DFT results

When Au2PdSn (space group P-6m2) is calculated with GGA-PBEsol, the ΔE$_{f}$ is -0.01 eV/atom.